Calculated properties

formula & symmetry & case & method & remark & result \\
\hline
wurtzite AlN & P63mc & vacancy of N next to interstitial H, charge +1, spin 1/2, about C1 symmetry, nucleus: Al with 4 N at 1.88 to 1.90 Å, 3.02 Å from the atom with the most spin & r²SCAN on HSE06 geometries & this charge is never the stable one & e²qQ/h of ²⁷Al -1.93 MHz; spin density integrated over the atom's Voronoi cell 0.006 electrons \\
Si(100)-(2×1), with one NH2 and one H on each dimer, and every NH2 on the same side of the row & - & surface N atom (bonded to 3 H and Si; donating an H bond to Cl, donating an H bond to N; 0.1 Å below the adsorbate-free surface's top heavy atom) beside reacted Cl2 (split into Cl (on Si) and Cl (with no bond to the surface)), coverage 0.85 per nm² & r²SCAN+rVV10 & other products may be lower & minimum N–H bond length 1.02 angstrom; longest N–H bond length 1.07 angstrom; r(N-Si) 1.87 angstrom; r(H···Cl) as hydrogen-bond donor 1.95 angstrom; r(H···N) as hydrogen-bond donor 2.20 angstrom \\
monoclinic hafnium dioxide & - & C at the O position paired with F at the O position (C_O–F_O), charge +2, spin 1/2, on the O site with 3 Hf at a mean 2.08 Å and the O site with 3 Hf at a mean 2.08 Å, about C1 symmetry, nucleus: F with 3 Hf at 2.15 to 2.25 Å, part of the defect, 2.74 Å from the atom with the most spin & PBEsol on HSE06 geometries & - & spin density integrated over the atom's Voronoi cell 0.015 electrons \\
hydroxylated α-quartz SiO₂(0001) (9.7 geminal silanols/nm²) & - & etch step (*O)SiF3 + HCl(g) + H2O(g) → *OH + H2O(g) + SiClF3(g) (HCl breaking the last Si-O back bond, with H2O as the proton's relay; once the site has reacted with 1 HF), 1.44 nm² cell & HSE06-D3(BJ)//r²SCAN+rVV10 with a CCSD(T) cluster correction & not checked against measurements; a proton is already shared or passed in the adsorbed state & energy change on co-adsorbing the two unreacted molecules (negative means bound) -0.77 eV \\
anatase titania & I4₁/amd, No. 141 & Bi at the Ti position (Bi_Ti), charge +1, atom: Ti with 6 O at 1.92 to 2.00 Å, 4.9 Å from the defect & r²SCAN ΔSCF & such values missed their lab check, which had only other elements & ΔBE(Ti 2p) vs. defect-free bulk 0.08 eV; initial-state contribution to the Ti 2p core-level shift relative to the perfect crystal 0.08 eV; final-state relaxation contribution to the Ti 2p BE shift from the perfect-lattice value 0.00 eV \\
gas-phase reaction CH3Cl → CH2Cl + H & - & - & a collision-limit estimate on ωB97M(2)//PBE0-D3(BJ) & not checked against measurements & log10 k_∞ (s⁻¹), upper bound, 200 °C -28.6; log10 k_∞ (s⁻¹), upper bound, 300 °C -20.6; log10 k_∞ (s⁻¹), upper bound, 400 °C -14.9 \\
layered hexagonal (held flat) GaN with Lu on 16.7% of the cation sites & - & clamped to the wurtzite phase's (0001) plane at +2% biaxial strain, one quasi-random Ga40Lu8N48 cell & r2SCAN & not checked against measurements & a 3.338 angstrom; lattice constant c 4.890 angstrom \\
vacuum-separated ZrO₂ (011) slab containing 8 cation planes and constructed from the non-centrosymmetric orthorhombic structure (space group Pca2_1) & - & polar axis c, with 3 × (O replaced by NH) on each face per 38 Å² cell & r²SCAN+rVV10 & not checked against measurements; includes the effect of the field from its faces' net charge; it may have no barrier to the lower form; rough, as the bare film leaves this phase; only metastable & ΔE per O → NH substitution vs. the bare slab (NH₃ in, H₂O out, negative if favorable) 1.269 eV \\
amorphous oxide of Ga and Zn in the atomic ratio 1:1 & - & H atom (neighbours Zn at 1.69 Å (which has 3 O), Ga at 1.73 Å (4 O); nearest O at 2.51 and 2.53 Å) at an O vacancy holding two H (charge 0; as two H on metals; the missing O was bonded to 2 Ga and 1 Zn; nearest metals Ga at 1.8 Å, Zn at 1.9 Å, Ga at 2.2 Å, Zn at 3.2 Å and Ga at 3.2 Å) & LAK on r²SCAN geometries & such values missed their lab check, which had only other elements; a learned potential made the glass & ²H quadrupolar coupling constant (C_Q) 0.083 MHz; η_Q 0.03 \\
an isolated pair of neutral Sn and Ir atoms & - & lowest electronic state found, classical scattering by the repulsive part of the potential, Sn striking Ir at rest, by laboratory energy & scalar-relativistic r²SCAN & not checked against measurements & S_n at 162 eV 427 eV Å²; S_n at 485 eV 847 eV Å²; S_n at 1618 eV 1630 eV Å²; S_n at 4853 eV 2760 eV Å² \\
gaseous Mo(iPrCp)H2⁻ & - & quintet, anion of: dihydrido(isopropylcyclopentadienyl)molybdenum & ωB97X-D3(BJ) & a ground state's spin is unsure & net Hirshfeld charge on the Mo atom 0.07 e; Hirshfeld charge on the isopropylcyclopentadienyl ligand -0.54 e; Hirshfeld partial charge of each terminal H ligand at the Mo center -0.27 e; Hirshfeld atomic spin population of molybdenum 3.52; Hirshfeld spin population on the isopropylcyclopentadienyl ligand 0.38; integrated spin density per monoatomic H ligand of the central Mo (Hirshfeld partitioning) 0.05 \\
amorphous In-Ga-Zn oxide (In:Ga:Zn = 2:1:1) & - & O atom (bonded to 1 In and 2 Ga; 3.89 Å from the defect) at an O vacancy (charge +2; the missing O was bonded to 2 Ga and 1 Zn; nearest metals Zn at 2.0 Å, Ga at 2.2 Å, Ga at 2.3 Å, Ga at 2.5 Å and Ga at 3.3 Å) & HSE06 on r²SCAN geometries & such values missed their lab check; a learned potential made the glass; the sign means little, as η is near 1 & nuclear quadrupole coupling constant C_Q of ¹⁷O 5.11 MHz \\